DFT results

Task: estimate the PBEsol on HSE06 geometries result for an O vacancy with added N (charge +4; spin moment 1 μB; 0.4 Å into the amorphous Al2O3 from the interface; nearest its centre are N at 0.0 Å, O at 1.3 Å and O at 1.5 Å) in a stack of non-crystalline Al2O3 layer over a non-crystalline InGaZnO4 underlayer (remark: atoms' shifts narrowly missed their lab check; one small model of the interface; includes a wider rearrangement of the stack; an unsure alignment; atoms move off their sites; the passivant doesn't stay bonded at the defect).
Answer: initial-state Al 2p binding energy shift due to the defect, for a single atom 2.8 Å from the defect centre 1.52 eV, initial-state O 1s binding energy shift due to the defect, for a single atom 3.1 Å from the defect centre 0.36 eV, initial-state In 3d binding energy shift due to the defect, for a single atom 3.2 Å from the defect centre 0.67 eV, initial-state Ga 2p binding energy shift due to the defect, for a single atom 3.3 Å from the defect centre 0.79 eV, initial-state O 1s binding energy shift due to the defect, for a single atom 3.3 Å from the defect centre 0.98 eV and initial-state In 3d binding energy shift due to the defect, for a single atom 3.5 Å from the defect centre 0.54 eV

Task: estimate the r2SCAN meta-GGA result for a Ge(Ga)-N(i) pair in wurtzite GaN (spin magnetic moments of 1 and 0 μB in charge states +1 and 0, respectively) (remark: such energies were too low in their lab check).
Answer: vertical emission energy for radiative capture of an electron by the defect in charge state +1 0.34 eV, vertical absorption energy for exciting an electron from the defect at charge 0 to the conduction band 1.81 eV, classical (Franck-Condon) emission energy for radiative hole capture at charge 0 0.55 eV and Franck-Condon photoionization energy for hole release from charge +1 2.03 eV

Task: estimate the HSE06 ΔSCF on r2SCAN geometries result for Ca on Ga's site next to Si on Ga's site in β-Ga2O3 in C2/m (charge 0, on the Ga site with 6 O at 1.94 to 2.07 Å and the Ga site with 4 O at 1.84 to 1.87 Å, atom: O with 1 Si at 1.61 Å, 1 Ga at 1.85 Å and 1 Ca at 2.23 Å, 1.6 Å from the defect) (remark: such values missed their lab check).
Answer: O 1s core-level shift relative to the same site in the perfect crystal 0.45 eV and O 1s binding energy minus its site-averaged value in the defect-free lattice 0.58 eV

Q: What does HISS give for the O(i) defect in orthorhombic HfO2 in No. 29 (spin magnetic moments of 0 and 1 μB in charge states 0 and -1, respectively) (remark: a lower electronic state was found; one charge is never the lowest (negative U); such values missed their lab check)?
A: The energy released on relaxing charge state 0 from the equilibrium geometry of charge state -1 to its own is 3.44 eV, the electron–phonon coupling strength (Huang–Rhys factor) in charge state 0, from the geometry of charge state -1 is 61, the ħΩ (charge 0, 0/-1 configuration coordinate) is 55 meV and the ħΩ (charge -1, 0/-1 configuration coordinate) is 39 meV.

Q: What does r2SCAN+rVV10 give for the band of the Hf-N stretch of N bonded to two C and Hf (one mode per cell) at the reacting site after the step Hf(NEtMe)4 → Hf(NEtMe)3* + NEtMe* on unpassivated Ge(100) reconstructed into asymmetric dimers with p(2×2) periodicity (1.3 nm² supercell) (remark: not checked against measurements; the product may have lower forms)?
A: The IR intensity per cell with the field normal to the surface is 5.5 km/mol.

Q: What does HSE06 + one-dimensional multiphonon theory give for the Ga(Zr) defect in monoclinic ZrO2 (spin magnetic moments of 3 and 2 μB in charge states +2 and +1, respectively) (remark: the same atoms are lower as another defect; the host also self-traps holes; such values missed their lab check badly, and real capture can be far faster)?
A: The hole trapping cross-section at 300 K, direct multiphonon mechanism, trap charge +1 before capture is 8.3e-20 cm², the hole trapping cross-section at 150 K, direct multiphonon mechanism, trap charge +1 before capture is 1.7e-21 cm², the hole trapping cross-section at 450 K, direct multiphonon mechanism, trap charge +1 before capture is 5.7e-19 cm², the direct multiphonon rate coefficient for hole capture at T = 300 K into the defect with initial charge q = +1 is 5.3e-13 cm³/s and the local Arrhenius activation energy of the cross-section for capturing a hole at charge +1, near 300 K is 0.14 eV.

Task: estimate the PBEsol ΔSCF on r2SCAN+rVV10 geometries result for a C atom (bonded to 3 C and Pt) of intact adsorbed Pt(MeCp)Me3 on bare Co(0001) (coverage 1.19 per nm²) (remark: its lab check passed, but had no case like this; at best metastable, as a reacted form is lower).
Answer: C 1s core-level binding energy (CLBE, Fermi-level reference, aligned to one measured peak) 285.17 eV

Q: What does r2SCAN meta-GGA give for interstitial B in BN in F-43m (net spin 0 μB at charge +1 and 1 μB at charge 0, in a metastable form at charge 0) (remark: this method missed its lab check)?
A: The (0/+) defect level above the top of the valence band is 3.81 eV and the (0/+) defect level below the bottom of the conduction band is 1.19 eV.

Q: What does B3LYP-D4/C-PCM give for the first intermediate in the aqueous cleavage of the Si-N bond of Si(CH2SiH3)(OH)2-NHSiH3 (a cluster model of SiCN) by HO2⁻ (keeping its O-O bond) (3 further explicit waters, etchant at 1 mol/L, associative path; at this point: adduct)?
A: The Si(central)–N(leaving) bond length is 1.747 Å.

Q: What does r2SCAN meta-GGA give for an H at an O vacancy site in amorphous In Mg oxide with In and Mg in the atomic ratio 5:1 (mean value over the sites) (remark: a learned potential made the glass; not checked against measurements)?
A: The lowest single-hop barrier from metal-bound H to hydroxyl, charge state +1 is 1.10 eV.

Q: What does r2SCAN-D4/SMD//B3LYP-D4 with no outer waters give for the aqueous conversion of [Ta(HPO4)(H2PO4)(OH)3]⁻ (distorted octahedral, singlet, ligand bound by 3 phosphoryl O, protonated at phosphoryl O ×3) to [Ta(H2PO4)2(OH)4]⁻ (octahedral, singlet, ligand bound by 2 phosphoryl O, protonated at phosphoryl O ×4) (balanced by liquid water; ligand, in any protonation state: phosphate) (remark: not checked against measurements)?
A: The standard Gibbs free energy change at 25 °C is 9.5 kJ/mol.

Task: estimate the HSE06 ΔSCF on r2SCAN+rVV10 geometries result for a C atom (bonded to N and 3 C) of intact adsorbed Ta(NtBu)(NEt2)3 on bare, unpassivated (0001) surface of the α polymorph of Al2O3 (surface coverage 0.73 nm⁻²) (remark: not checked against measurements; partly dissociated, with a bond stretched by over 18%).
Answer: core-level C 1s binding-energy shift (relative to C bonded to N and 3 C in gaseous Ta(NtBu)(NEt2)3) 0.69 eV

Q: What does harmonic transition-state theory on r2SCAN+rVV10//rev-vdW-DF2 give for the reaction Al(N(CH3)2)3* → Al(N(CH3)2)2* + N(CH3)2* on Al/Sc-terminated Al3Sc(111) precovered with 15.3 Al per nm² (2.03 nm² surface supercell) (remark: the same calculation in rev-vdW-DF2 missed its lab check on clean surfaces' barriers; the surface itself rearranges; the layer rearranges into a higher form than its reference, and a lower one may exist; may be too fast, as any rise to the separated fragments isn't counted)?
A: The log₁₀ of the forward rate constant kf (s⁻¹) at 200 °C is 5.1, the log₁₀ of the forward rate constant kf (s⁻¹) at 300 °C is 6.5, the log₁₀ of the forward rate constant kf (s⁻¹) at 400 °C is 7.6 and the log10 of the reaction probability per gas-surface collision at 300 °C is 0.0.

Q: What does HSE06 hybrid DFT give for C on Si's site next to interstitial Na in diamond cubic Si in Fd-3m (net spin 1 μB at charge 0 and 0 μB at charge -1) (remark: one charge is never the lowest (negative U); the pair isn't bound at some charges; such energies were too low in their lab check)?
A: The vertical emission energy for radiative capture of an electron by the defect in charge state 0 is 0.22 eV, the vertical absorption energy for exciting an electron from the defect at charge -1 to the conduction band is 0.61 eV, the classical (Franck-Condon) emission energy for radiative hole capture at charge -1 is 0.53 eV and the Franck-Condon photoionization energy for hole release from charge 0 is 0.92 eV.

Task: estimate the r2SCAN meta-GGA result for P diffusion along the Σ11 symmetric tilt grain boundary of fcc Rh with boundary plane (113) and tilt axis [1-10] (remark: this method missed its lab check).
Answer: P_Rh–V_Rh pair migration barrier along [1-10] 1.07 eV, P_Rh–V_Rh pair migration barrier along [33-2] 1.30 eV, Em of the P interstitial/interstitialcy along [1-10] 2.14 eV and Em of the P interstitial/interstitialcy along [33-2] 2.68 eV

Q: What does r2SCAN ΔSCF on r2SCAN+rVV10 geometries give for a C atom (bonded to O and 3 C; C-O 1.42 Å, C-C 1.53 Å) of intact adsorbed Hf(OtBu)4 on bare Mo(110) surface (surface coverage 0.65 nm⁻²) (remark: its lab check passed, but had no case like this; the hole is probably overscreened in this small cell; a charge-transfer final state, so the main line may lie higher)?
A: The C 1s core-level binding energy (CLBE, Fermi-level reference, aligned to one measured peak) is 286.92 eV.

Task: estimate the HSE06 hybrid DFT result for the Pd(Sn) defect in rutile SnO2 in No. 136 (charge -1, spin 1/2, about C2h symmetry, nucleus: O with 1 Pd at 2.03 Å and 2 Sn at 2.05 Å, 2.03 Å from the atom with the most spin, mean of 2 alike).
Answer: p-orbital spin population in the atom's PAW sphere 0.008 electrons

Q: What does one-shot HSE06 on r2SCAN+rVV10 orbitals and geometries give for a vacuum-separated Hf0.5Zr0.5O2 (111) slab containing 6 cation layers and constructed from the monoclinic structure (space group P21/c) (Gd-doped on Hf sites, 2 Gd and 1 O vacancy per 49 Å² cell, Hf and Zr alternating by plane, bare, dopants in the second cation layer) (remark: the same calculation in r2SCAN+rVV10 missed its lab check)?
A: The segregation energy E_seg relative to the centre of the film (negative if favourable) is -0.619 eV per Gd.

Task: estimate the r2SCAN ΔSCF result for an O atom (neighbours In at 2.08 Å (which has 5 O), In at 2.09 Å (5 O), Zn at 2.13 Å (3 O), In at 2.45 Å (6 O); 3.12 Å from the defect) at an O vacancy holding two H (charge 0; as two H on metals; the missing O was bonded to 2 In and 2 Zn; nearest metals In at 2.1 Å, Zn at 2.3 Å, In at 2.4 Å, Zn at 2.6 Å and Zn at 3.7 Å) in amorphous In-Ga-Zn oxide (In:Ga:Zn = 5:1:3) (remark: not checked against measurements; a learned potential made the glass).
Answer: ΔEB(O 1s) with respect to the pristine-film O average 0.23 eV

Task: estimate the r2SCAN meta-GGA result for calcium-vacancy-assisted migration of calcium-site beryllium in cubic CaF2 in No. 225 (path: the lowest for long-range travel, charge -2) (remark: not checked against measurements).
Answer: lowest principal component of the activation elastic dipole tensor, transition state minus the orientation average of the ground state (positive if the crystal expands) -3.8 eV, second-largest eigenvalue of the migration dipole tensor P_sad − ⟨Pgs⟩, ground state averaged over its orientations, positive sign for dilation 4.9 eV and largest principal value of the saddle-point elastic dipole tensor relative to the orientationally averaged ground-state dipole tensor (positive for lattice expansion) 13.1 eV

Task: estimate the RPBE//r2SCAN+rVV10 result for the reaction Sn(tfac)2* + 2 F* → Sn vacancy + SnF2(tfac)2(g) (tfac = trifluoroacetylacetonate) at a top Sn atom (originally bonded to 6 F) on SnF4(001) (1.65 nm² cell) (remark: not checked against measurements).
Answer: energy cost of releasing the etch product from the surface into the gas phase 0.50 eV

Task: estimate the r2SCAN+rVV10 on rescaled r2SCAN geometries result for Cl trapped at a vacancy of W in WC in P-6m2 (Cl next to 5 W and 5 C, host C displaced off the lattice sites, including the vacancy's formation, Cl taken from HCl with release of H2, removed W referred to the pure element) (remark: not checked against measurements).
Answer: solution energy E_sol excluding zero-point energy 9.28 eV and solution energy including r2SCAN zero-point energy 9.30 eV

Task: estimate the optB88-vdW//rev-vdW-DF2 result for the formation of 2 SiH3* from Si2H6* on Ir(111) with acac preadsorbed at an areal density of 3.1 nm⁻² (1.61 nm² cell, acac: acetylacetonate) (remark: the same calculation in rev-vdW-DF2 missed its lab check on clean surfaces' barriers; the layer has a lower arrangement that the search missed; the layer rearranges into a higher form than its reference, and a lower one may exist; the search may have missed a lower arrangement of the layer; the path may rise further; any barrier to entering the layer is left out; only an estimate, as no saddle converged).
Answer: energy of the activated complex relative to the reactant in the gas phase 0.28 eV

Q: What does r2SCAN+rVV10 give for the reaction O-H* + O-InMe2* → (O)2InMe* + CH4 (later ligand exchange; following O-H* + InMe3 → O-InMe2* + CH4; the grafted In is bonded to one O and one OH of the surface) on OH-covered wurtzite ZnO(0001) with 5.6 bridging OH groups per nm² (surface cell area 1.08 nm²) (remark: this method missed its lab check on barriers; may be largely strain; the polar slab has an unscreened field)?
A: The activation energy from an intermediate is 0.88 eV and the reverse activation energy from an intermediate is 0.83 eV.

Q: What does DFT-LDA give for antipolar orthorhombic Pbca HfO2 with cation fractions of 12.5% yttrium and 6.25% molybdenum (fully relaxed, single Hf26Y4Mo2O64 SQS) (remark: not checked against measurements)?
A: The shortest edge length of the pseudo-cubic unit cell is 4.981 Å, the intermediate pseudocubic lattice parameter is 5.029 Å and the longest pseudocubic lattice parameter is 5.198 Å.

Q: What does r2SCAN-D4/SMD//B3LYP-D4 give for HF2⁻ attack on Zn(OH)(H2O)2–OIn(OH)2(H2O) with Zn–O bond rupture in water (molecular model of indium, gallium, zinc or tin oxides such as IGZO or ITO) (microsolvated by 3 additional H2O, etchant at 1 M, associative route (new group binds the metal first), not the lowest identified) (remark: this method missed its lab check; the metal has fewer neighbors than in many solids, so may react far more easily than its film; the metal may hold too few waters; ωB97M-V's barriers on metals are below measured ones; forms with a further bridge, which can be much lower, were left out)?
A: The activation free energy at 25 °C (largest rise from the reactants or any earlier minimum) is 36.9 kJ/mol.

Task: estimate the transition-state theory on r2SCAN+rVV10 result for a single Ni atom adsorbed on a two-monolayer pseudomorphic Ni film on Ru(0001) (remark: not checked against measurements; a lower route may have been missed; it's partly embedded in the top layer; the added element's arrangement is assumed; the prefactor is assumed, and may be tenfold off; only a scale, as the barrier is under 3 kT).
Answer: single-path rate of place exchange between adatom and surface atom at 250 °C 6.5e+11 s⁻¹ and single-path rate of place exchange between adatom and surface atom at 400 °C 1.6e+12 s⁻¹

Task: estimate the HSE06 on r2SCAN+rVV10 geometries result for Al in place of Hf paired with a vacancy of O at the head-to-tail 90° domain wall on (011) in polar orthorhombic (Pca21) HfO2 (a twin that exchanges b and c, by the operation (a,c,b), charge +1, defect at (0.5, 0, 0.5) and (0.25, -0.25, 0.75) of the non-polar parent's cell, 3-fold O site, one defect per 74 Å² of wall) (remark: not checked against measurements; the periodic cell distorts the wall's potential step; uncorrected for its images' field, which can attract the wall).
Answer: absolute value of the defect energy difference between the two domains 0.926 eV

Q: What does LAK on r2SCAN geometries give for an O atom (bonded to 2 Ga and 1 Zn; 2.56 Å from the defect) at an O vacancy with one H 2.2 Å away (charge -1; as H on metal; the missing O was bonded to 2 Ga and 1 Zn; the metals nearest to the vacant site are Ga at 1.6 Å, Ga at 1.7 Å, Zn at 2.4 Å, Ga at 3.0 Å and Ga at 3.1 Å) in amorphous Ga-Zn oxide (Ga:Zn = 5:1) (remark: such values missed their lab check; a learned potential made the glass; metals trap two of the electrons; the sign means little, as η is near 1)?
A: The oxygen-17 quadrupolar coupling C_Q is -3.88 MHz.

Q: What does ωB97X-D3(BJ) give for the pre-reactive complex for the protonolysis reaction InF3 + CH3SH → In(CH3S)F2 + HF in the gas phase (singlet spin state)?
A: The H–F distance (bond formed in the reaction) is 3.11 Å and the Mayer bond order of the H–F bond formed in the reaction is 0.00.

Q: What does r2SCAN with half a core hole give for an O atom (neighbours Zn at 1.93 Å (which has 4 O), Zn at 1.96 Å (4 O), In at 2.16 Å (6 O), Zn at 2.28 Å (5 O); 3.98 Å from the defect) at an O vacancy (charge 0; the missing O was bonded to 1 In and 3 Zn; nearest metals Zn at 1.5 Å, Zn at 1.7 Å, Zn at 1.8 Å, In at 2.8 Å and In at 2.9 Å) in non-crystalline In-Zn oxide of metal composition In:Zn = 1:2 (smeared by 1 eV, energy axis anchored to the peak position measured for ZnO) (remark: not checked against measurements; a learned potential made the glass)?
A: The maximum cross-section σ_max of the 1st of 2 O K-edge absorption peaks is 1.09 Mb and the O K-edge absorption cross section at the 2nd of 2 peaks is 0.88 Mb.

Q: What does ωB97M-V/SMD//B3LYP-D4 give for INT2 of the aqueous Ge–Si bond cleavage in the GeH(OH)2–SiH3 cluster (SiGe model) by HF2⁻ with NH4⁺ (3 further explicit waters, etchant at 1 mol/L, its parts already together, associative path; at this point: with the bond broken and a new group on the center)?
A: The IAO-derived charge of the germanium center is 1.54 e, the IAO partial charge of the leaving silicon atom is -0.24 e and the Wiberg bond order of the new Ge–F bond is 0.56.